Calculated properties

* cubic diindium trioxide, Ag_{In} center, energetically preferred configuration in each charge state: r²SCAN (remark: its two charges lie on unlike sites or axes; not checked against measurements) trap level E_t − E_v (+/0) 0.47 eV, pressure coefficient of ε(+1/0) − E_V 16 meV/GPa, rate of change with pressure of E_C − E_T for the (+1/0) level 17 meV/GPa
* gaseous MoCl2(OH), name: dichloro(hydroxo)molybdenum: binary-encounter-Bethe (BEB) theory on G0W0 levels//ωB97X-D3(BJ) (remark: not checked against measurements) total cross section for ionization by electron impact at 70 eV 14.1 Å², total cross section for ionization by electron impact at 100 eV 13.7 Å², total cross section for ionization by electron impact at 200 eV 10.9 Å², total cross section for ionization by electron impact at 500 eV 6.39 Å², total cross section for ionization by electron impact at 1000 eV 3.87 Å²
* hexagonal lanthanum sesquioxide (#164), Si_{La}–Hᵢ complex, charge +1, spin 1/2, about C1 symmetry, nucleus: La with 7 O at 2.34 to 2.75 Å, 6.74 Å from the atom with the most spin: r²SCAN on HSE06 geometries (remark: this charge is never the stable one; probably depends on the cell's size) integrated spin magnetization in the atom's Voronoi volume 0.007 electrons
* Ta diffusion along the coincidence interface of Cu(111) with Si-terminated 3C-SiC(111), periodic interface cell with 13:9 surface cells, 13.9° between the lattices, SiC strain -1.4% × -1.4%: GGA-PBEsol (remark: the same calculation in r2SCAN missed its lab check; an idealized interface) E_a along [1̄01], with any defect formation energy included 3.06 eV, E_a along [12̄1], with any defect formation energy included 3.06 eV, minimum activation energy over directions, referenced to bulk diffusion 1.09 eV, E_a,gb(min) − E_a,bulk + ΔE_seg 0.06 eV
* α-cristobalite SiO₂(101) slab bearing 4.9 single silanols (≡Si-OH) per square nanometer of surface, band of the skeletal bend at CH bonded to two C and Ir (mixed with the rock of CH2 bonded to two C; the highest in wavenumber of 4 such; one mode per cell) at the reacting site after the step O-H* + Ir(MeCp)(chd) → O-Ir(chd)* + MeCpH (chd = 1,3-cyclohexadiene), in-plane cell area of 1.6 nm²: rev-vdW-DF2 (remark: such values missed their lab check in r2SCAN+rVV10; the product may have lower forms) vibrational frequency in the harmonic approximation 997 cm⁻¹
* Janus MoSSe homobilayer with atomic sequence Se-Mo-S-S-Mo-Se and stacking sequence AbA BcB from bottom to top, under +2% biaxial strain, stacking listed bottom to top, anions in uppercase: LDA (remark: not checked against measurements) interlayer distance between facing atomic planes 2.810 Å, out-of-plane potential difference (top minus bottom, in vacuum) -107.9 mV, interlayer shear phonon frequency with the layers treated as rigid 23.5 cm⁻¹, interlayer breathing mode frequency in the rigid-layer approximation 36.2 cm⁻¹, VB1–VB2 splitting at K 114 meV, mean on-site electrostatic potential of the top layer with respect to that of the bottom layer -105.8 mV
* aqueous conversion of [Cu(C6H5N3)2(H2O)4]²⁺ (octahedral, doublet, ligand bound by 2 ring N, protonated at ring N ×2) to [Cu(C6H5N3)2(H2O)3]²⁺ (square pyramidal, doublet, ligand bound by 2 ring N, protonated at ring N ×2), balanced by liquid water; ligand, in any protonation state: benzotriazole: LC-ωPBE-D3(BJ)/SMD//B3LYP-D4 with no outer waters (remark: not checked against measurements) standard Gibbs free energy change at 25 °C -3.3 kJ/mol
* interstitial O in amorphous Ga-Zn oxide (Ga:Zn = 2:1), at a site where it rests at charge 0 as a peroxide ion, with O bonded to Ga at 1.89 Å, Ga at 2.00 Å, Zn at 2.45 Å, and O bonded to Zn at 1.97 Å, Ga at 2.07 Å: DD-PBE0 (remark: a learned potential made the glass; not checked against measurements, and a related check on crystals missed; a single hole may be bound too weakly; one site in one model) trap depth E_c − E_t (0/-) 1.59 eV
* monoclinic diarsenic triselenide (#14), Coᵢ center: r²SCAN+rVV10 with HSE06 band edges (remark: a lower state may be missing; a further charge may be stable; a charge may not be stable) lowest charge state that is stable -2 e
* freestanding ZrO₂ membrane with (011) faces and 12 cation layers, derived from the polar oIII polymorph (Pca2_1), polar along c, each face carrying 3 H₂O per 38 Å² cell, with 1 H⁺ fewer on the positive face and 1 more on the negative face: one-shot HSE06 on r²SCAN+rVV10 orbitals and geometries (remark: not checked against measurements) surface energy σ (mean of both faces, relative to the crystal and free H2O at 0 K) -0.07 J/m², excess energy over the bulk monoclinic (P21/c) polymorph and free H₂O molecules at 0 K 48.8 meV per cation
* Se-substituted tetragonal ZrO₂ (P42/nmc) with Se on 3.12% of the anion sites, no applied stress or strain, modeled with a Zr₃₂O₆₂Se₂ cell: r²SCAN (remark: the same calculation in r2SCAN+rVV10 missed its lab check; the tetragonal cell is distorted, and is tetragonal only on average) energy relative to the polar orthorhombic Pca2_1 phase 18.4 meV per formula unit
* amorphous GeSe₂ with one added Co atom, in charge state +1, mean value across supercells: r²SCAN (remark: a learned potential made the glass) deformation energy of the glass at the diffusion transition state 0.81 eV